Computed values

La2RhSi3 in P6/mmm, Al substituting for Si, 1 in 12 by DFT (PBEsol) -> substitution energy 0.9 eV
ordered Rb0.8K0.2F in #71, neutral F vacancy (V_F) (site 2 of 3), 30-atom cell, from the pure elements by DFT (PBEsol) -> formation energy E_f 6.1 eV
TlCrVI6(11-20) surface in #149, 10.6 Å film by TASK -> maximum local spin moment 3.805 Bohr magnetons
lithium ytterbium sulfide in #166, Cl at the S position (Cl_S), 1 in 14 by HSE06 hybrid DFT (remark: doubtful: it includes the strain energy of another functional's geometry) -> substitution energy -2.4 eV
Ba2Bi in #139 by r2SCAN meta-GGA -> computed band gap Eg 0.0 eV
SbVS4 in #12, 2D form, 2 layers by rVV10 (remark: doubtful: the cells may differ in a second way, such as a distortion that only some of them made, so their differences needn't come from the stated change) -> energy of cleavage 0.3 J/m²
YPd6Sb4 in P-6m2, Bi substituting for Sb (6-fold site), 1 in 12 by r2SCAN meta-GGA -> unit cell dimension a 7.736 Å, c 4.169 Å, mean distance between the dopant and its 6 nearest neighbours 2.835 Å, relative change in mean atomic volume 0.746 %
Mg3HgZn2S6 in #8, Au at the Mg position (Au_Mg) (site 2 of 3), 1 in 9 by mTASK -> total spin moment ms of the cell 0.994 Bohr magnetons, maximum local spin moment 0.319 Bohr magnetons
V2AuS4(110) surface in #44, 6.1 Å film by rMS-RPBEl -> DOS within ~0.2 eV of EF 0.253 states/eV per atom
Ti3ZnN in Cmcm by MS1 -> DOS within ~0.4 eV of EF 0.658 states/eV per atom
TiTa(100) surface in #65, 9.3 Å film by optPBE-vdW -> computed band gap Eg 0.0 eV
wolframite-type scandium tantalate(110) surface, 3.7 Å film by DFT (PBEsol) -> ionization potential (IP) 6.9 eV
K2BaMnV2O8 in #164, neutral Mn-on-vanadium antisite defect (Mn_V), 28-atom cell by v2-sregTM -> total spin moment ms of the cell 12.01 Bohr magnetons, maximum local spin moment 4.421 Bohr magnetons
Ti2CrIr in #225 by r2SCAN meta-GGA -> unit cell dimension a 6.134 Å
manganese tetraborate in #63 by PBEsol+DMFT -> maximum dynamically screened moment of a d shell in the paramagnetic state 4.870 Bohr magnetons, largest instantaneous d-electron local moment 4.882 Bohr magnetons
Sc3Co2Si4 in #12 by HSE06 hybrid DFT (remark: doubtful: it includes the strain energy of another functional's geometry) -> formation energy per atom -0.7 eV per atom
Ca6Cu2PdAu3 in Cmmm by SevenNet-0 (machine-learned potential) -> transverse sound velocity vt of the polycrystalline aggregate 1.690 km s⁻¹, Debye temperature ΘD from the average sound velocity 197.5 K
V2Ru in I4/mmm, neutral B interstitial, 27-atom cell by r2SCAN meta-GGA -> maximum displacement of a host atom from its unrelaxed position 0.411 Å
wurtzite-derived magnesium germanium nitride, vanadium at the Mg position, 1 in 8 by DFT (PBEsol) -> total spin moment ms of the cell 2.926 Bohr magnetons, maximum local spin moment 1.974 Bohr magnetons
HfZrCTe in #164, neutral Hf-on-Zr antisite defect (Hf_Zr), 32-atom cell, from the pure elements by HSE06 hybrid DFT (remark: doubtful: it includes the strain energy of another functional's geometry) -> formation energy E_f 0.2 eV
Hf4AlGaN2 in P2/m by r2SCAN meta-GGA -> atomic volume 15 Å³/atom
Ti4CoCu3 in #99, Ag at the Cu position (Ag_Cu) (next to 2 Co, 6 Cu and 6 Ti), 1 in 12 by r2SCAN meta-GGA -> unit cell dimension a 4.326 Å, c 5.994 Å, mean distance between the dopant and its 14 nearest neighbours 2.824 Å, relative change in mean atomic volume 1.321 %
Hf2TiN3 in P21/m, (100) surface, 5.4 Å film by DFT (PBEsol) -> computed band gap Eg 0.0 eV
Co2FeSi in Fm-3m, Bi substituting for Fe, 25% Bi by HSE06 hybrid DFT -> DOS within ~0.4 eV of EF 0.106 states/eV per atom, electron spin polarization in an energy window around EF 74.79 %, total spin moment ms of the cell 20.95 Bohr magnetons, maximum local spin moment 3.252 Bohr magnetons
Sr2Pt3Al4Ge in #115, Ga at the Ge position (Ga_Ge), 1 in 4 by r2SCAN meta-GGA -> DOS within ~0.4 eV of EF 0.455 states/eV per atom
W2Al(11-20) surface in #164, 6.6 Å film by DFT (PBEsol) -> work function Φ 4.9 eV
Pb4Cd2Sn2AsTe7 in #8, middle pair by r2SCAN meta-GGA -> computed electronic gap between occupied and empty levels 0.000 eV
BaYCo4P4 in #123, neutral N interstitial (N_i), 40-atom cell, from the pure elements by MACE-MPA-0 (machine-learned potential) -> formation energy E_f -0.4 eV
ordered PdNiGe1.25Si0.75 in #6, Al at the Ni position (Al_Ni) (next to 5 Ge, 3 Ni, 1 Pd and 1 Si), 1 in 8 by HSE06 hybrid DFT -> DOS within ~0.4 eV of EF 0.236 states/eV per atom
gamma-MoC in P-6m2, Ge substituting for Mo, 1 in 18 by DFT (PBEsol) -> DOS within ~0.4 eV of EF 0.300 states/eV per atom
CoCuSn6 in #148 by r2SCAN meta-GGA -> lowest zone-center optical phonon frequency (negative if imaginary) 16.16 cm⁻¹
ordered Rb1.5K0.5AgP in #6, neutral K vacancy (V_K), 32-atom cell, from the pure elements by BEEF-vdW (remark: doubtful: it includes the strain energy of another functional's geometry) -> formation energy E_f 1.1 eV